- Ca5NbO6 (C2/m), +2.4% uniaxial strain along [100]: HSE06 V/N 13.3 A^3/atom
- rhombohedral Bi2Ga2AlSb5 (No. 160): PET-OMAD-S (machine-learned potential) E_f 0.06 eV per atom
- tetragonal TiRu2Sb (No. 123): PET-MAD-S 1.6 (machine-learned potential) compression modulus 173 GPa
- tetragonal ordered Mg0.5Cd0.25Zn0.25Te (No. 121): HSE06 E_f -0.82 eV per atom
- hexagonal MnPd5 (No. 189): r2SCAN (remark: not the ground state) lowest zone-centre optic mode frequency (negative when imaginary) 98.50 cm⁻¹
- Li2Pb2Se3 (C2/m): PET-OMat-S (machine-learned potential) E_f -0.83 eV per atom
- rhombohedral TiTeHI (No. 160): TASK hole effective mass (harmonic mean over directions) 0.819 m0
- tetragonal HfAg5 (No. 123), -1% isotropic strain within the (001) plane: r2SCAN+SOC electronic density of states near the Fermi level (within about 0.2 eV) 0.507 states/eV per atom, energy relative to the unstrained structure 1.029 meV per atom, direction-averaged in-plane stress σ_ip (positive for tension) -1.026 GPa